CaAu2F12 (space group P-4m2) by DFT-HSE06 -> ε_∞ 2.41, index of refraction 1.55, double refraction 0.006, sub-gap reflectivity R 0.047, high-frequency polarizability α_∞ 17.9 Å³ per formula unit
ZnIr2Se4 (space group Fd-3m), free holes by HSE06 + spin-orbit coupling -> peak thermoelectric power factor per relaxation time at room temperature 26 ×10¹⁰ W/(m K² s), peak thermoelectric power factor per relaxation time at 600 K 38 ×10¹⁰ W/(m K² s), peak thermoelectric power factor per relaxation time at 900 K 42 ×10¹⁰ W/(m K² s)
ordered Sb2Se1.5S1.5 (space group Pmc21), mobile electrons by r2SCAN + spin-orbit coupling (remark: The undoped crystal's own electrons and holes change the coefficient by 10 μV/K or more up to 10¹⁸ per cm³ at 900 K, and the second set's often at heavier doping and lower temperature too. Those values hang on the gap, and on giving electrons and holes the same relaxation time. r2SCAN usually makes a gap too narrow. HSE06 gives these bands a gap of 1.40 eV) -> absolute Seebeck coefficient S(T = 900 K) at doping level N = 1e+18 cm⁻³ -594 μV K⁻¹, absolute Seebeck coefficient S(T = 900 K) at doping level N = 1e+19 cm⁻³ -426 μV K⁻¹, absolute Seebeck coefficient S(T = 900 K) at doping level N = 1e+20 cm⁻³ -230 μV K⁻¹, absolute Seebeck coefficient S(T = 900 K) at doping level N = 1e+21 cm⁻³ -59 μV K⁻¹
CdAlBiTe (space group R3m) by r2SCAN+rVV10 and r2SCAN (remark: signs depend on the cell's orientation) -> piezoelectric constant d15 1.7 pC/N, piezoelectric constant d22 1.2 pC/N, piezoelectric constant d31 0.6 pC/N, piezoelectric constant d33 -0.2 pC/N
Ruddlesden-Popper Ba2ZrS4 by HSE06 + spin-orbit coupling -> undoped electrical conductivity over relaxation time along the a axis at 900 K 0.0055 ×10¹⁸ per Ω m s, relaxation-time-normalized electrical conductivity of the undoped crystal parallel to the c axis at 900 K 0.00099 ×10¹⁸ per Ω m s
InSe (space group I4/mmm) by HSE06 + spin-orbit coupling -> σ/τ at zero doping and T = 300 K 0.26 ×10¹⁸ per Ω m s, σ/τ at zero doping and T = 600 K 2.5 ×10¹⁸ per Ω m s, σ/τ at zero doping and T = 900 K 6.7 ×10¹⁸ per Ω m s
MnGaMoO6 (space group P42nm) by r2SCAN+U and HSE06 -> ω_LO,max 772 cm-1
AgAsO3 (space group C2/m), holes by HSE06 + spin-orbit coupling -> absolute Seebeck coefficient S(T = 600 K) at doping level N = 1e+18 cm⁻³ 695 μV K⁻¹, absolute Seebeck coefficient S(T = 600 K) at doping level N = 1e+19 cm⁻³ 497 μV K⁻¹, absolute Seebeck coefficient S(T = 600 K) at doping level N = 1e+20 cm⁻³ 300 μV K⁻¹, absolute Seebeck coefficient S(T = 600 K) at doping level N = 1e+21 cm⁻³ 116 μV K⁻¹